formula, symmetry, case, functional, result
Pb5S4Te, R-3m, -1% biaxial strain in the (11-20) plane, HSE06 hybrid DFT, calculated minimum direct energy gap 0.838 eV; energy relative to the unstrained structure 1.804 meV per atom; average in-plane stress (tensile positive) -1.046 GPa
beta-ZrBaF6, -, -, HSE06 hybrid DFT, calculated minimum direct energy gap 8.780 eV